Q: What does r²SCAN give for Ba2SrTeO6 (space group C2/m)?
A: The EFG V_zz (Ba) is -3.91 ×10²¹ V/m², the (V_xx − V_yy)/V_zz at the Ba site is 0.74, the Ba quadrupolar coupling constant C_Q (absolute value) is 22.3 MHz, the highest Ba NQR frequency is 12.1 MHz, the EFG V_zz (Sr) is -1.22 ×10²¹ V/m² and the (V_xx − V_yy)/V_zz at the Sr site is 0.75.

Q: What does r²SCAN give for SnGaZr6 (space group Pm-3, No. 200)?
A: The EFG V_zz (Zr) is 10.9 ×10²¹ V/m², the (V_xx − V_yy)/V_zz at the Zr site is 0.04, the Zr quadrupolar coupling constant C_Q (absolute value) is 46.4 MHz, the highest Zr NQR frequency is 13.9 MHz, the EFG V_zz (Ga) is 0.00 ×10²¹ V/m² and the EFG V_zz (Sn) is 0.00 ×10²¹ V/m².

Q: What does r²SCAN give for InZn3Ag4Sr2 (space group P-4m2, No. 115)?
A: The EFG V_zz (Sr) is 1.51 ×10²¹ V/m², the (V_xx − V_yy)/V_zz at the Sr site is 0.12, the Sr quadrupolar coupling constant C_Q (absolute value) is 11.1 MHz, the highest Sr NQR frequency is 1.85 MHz, the EFG V_zz (In) is -9.23 ×10²¹ V/m² and the (V_xx − V_yy)/V_zz at the In site is 0.00.

Task: estimate the r2SCAN+U result for TiLiP2O7 (space group P2_1, No. 4).
Answer: EFG V_zz (Li) 0.159 ×10²¹ V/m², (V_xx − V_yy)/V_zz at the Li site 0.83, Li quadrupolar coupling constant C_Q (absolute value) 0.154 MHz, highest Li NQR frequency 0.085 MHz, EFG V_zz (Ti) 7.50 ×10²¹ V/m² and (V_xx − V_yy)/V_zz at the Ti site 0.26

Task: estimate the r2SCAN+rVV10 result for Sr2SiSe4 (space group P2_1/m, No. 11).
Answer: EFG V_zz (Si) 0.55 ×10²¹ V/m² and (V_xx − V_yy)/V_zz at the Si site 0.36

Q: What does r²SCAN give for GaRuMnV (space group P4mm, No. 99)?
A: The EFG V_zz (V) is 1.26 ×10²¹ V/m², the (V_xx − V_yy)/V_zz at the V site is 0.00, the V quadrupolar coupling constant C_Q (absolute value) is 1.59 MHz, the highest V NQR frequency is 0.340 MHz, the EFG V_zz (Mn) is -1.57 ×10²¹ V/m² and the (V_xx − V_yy)/V_zz at the Mn site is 0.00.

Q: What does r²SCAN give for Ga2Ca2Ge (space group C2/m, No. 12)?
A: The EFG V_zz (Ge) is 4.41 ×10²¹ V/m², the (V_xx − V_yy)/V_zz at the Ge site is 0.52, the Ge quadrupolar coupling constant C_Q (absolute value) is 20.9 MHz and the highest Ge NQR frequency is 3.40 MHz.

Q: What does r2SCAN+U give for MnPb4Sb3O13 (space group Cm, No. 8)?
A: The EFG V_zz (Mn) is -6.84 ×10²¹ V/m², the (V_xx − V_yy)/V_zz at the Mn site is 0.04, the Mn quadrupolar coupling constant C_Q (absolute value) is 54.6 MHz and the highest Mn NQR frequency is 16.4 MHz.

Task: estimate the r²SCAN result for FeY2Si (space group Amm2, No. 38).
Answer: EFG V_zz (Fe) -3.85 ×10²¹ V/m², (V_xx − V_yy)/V_zz at the Fe site 0.62, EFG V_zz (Si) 1.11 ×10²¹ V/m² and (V_xx − V_yy)/V_zz at the Si site 0.86

Q: What does r²SCAN give for Ca4LiF10 (space group C2/m, No. 12)?
A: The EFG V_zz (Li) is -0.194 ×10²¹ V/m², the (V_xx − V_yy)/V_zz at the Li site is 0.64, the Li quadrupolar coupling constant C_Q (absolute value) is 0.187 MHz and the highest Li NQR frequency is 0.100 MHz.

Task: estimate the r²SCAN result for Fe2TaB (space group Cmcm, No. 63).
Answer: EFG V_zz (Ta) 8.66 ×10²¹ V/m², (V_xx − V_yy)/V_zz at the Ta site 0.88, Ta quadrupolar coupling constant C_Q (absolute value) 664 MHz, highest Ta NQR frequency 130 MHz, EFG V_zz (Fe) 1.94 ×10²¹ V/m² and (V_xx − V_yy)/V_zz at the Fe site 0.91

Q: What does r²SCAN give for In4ScY2La (space group R-3m, No. 166)?
A: The EFG V_zz (Sc) is 0.29 ×10²¹ V/m², the (V_xx − V_yy)/V_zz at the Sc site is 0.00, the Sc quadrupolar coupling constant C_Q (absolute value) is 1.56 MHz and the highest Sc NQR frequency is 0.334 MHz.

Task: estimate the r²SCAN result for Zr4Rh3Cu (space group Pmmm).
Answer: EFG V_zz (Cu) -2.64 ×10²¹ V/m², (V_xx − V_yy)/V_zz at the Cu site 0.09, Cu quadrupolar coupling constant C_Q (absolute value) 14.0 MHz and highest Cu NQR frequency 7.02 MHz

Q: What does r²SCAN give for Rh2HfEu (space group P4/mmm, No. 123)?
A: The EFG V_zz (Eu) is -18.0 ×10²¹ V/m², the (V_xx − V_yy)/V_zz at the Eu site is 0.00, the Eu quadrupolar coupling constant C_Q (absolute value) is 392 MHz, the highest Eu NQR frequency is 118 MHz, the EFG V_zz (Hf) is 1.49 ×10²¹ V/m² and the (V_xx − V_yy)/V_zz at the Hf site is 0.00.

Q: What does r²SCAN give for BiAu2Y5 (space group I4/mcm, No. 140)?
A: The EFG V_zz (Bi) is -13.0 ×10²¹ V/m², the (V_xx − V_yy)/V_zz at the Bi site is 0.00, the Bi quadrupolar coupling constant C_Q (absolute value) is 132 MHz and the highest Bi NQR frequency is 22.1 MHz.

Task: estimate the r²SCAN result for Mg2Ni3Ga2 (space group R-3m).
Answer: EFG V_zz (Mg) 1.57 ×10²¹ V/m², (V_xx − V_yy)/V_zz at the Mg site 0.00, Mg quadrupolar coupling constant C_Q (absolute value) 7.56 MHz, highest Mg NQR frequency 2.27 MHz, EFG V_zz (Ga) -8.03 ×10²¹ V/m² and (V_xx − V_yy)/V_zz at the Ga site 0.00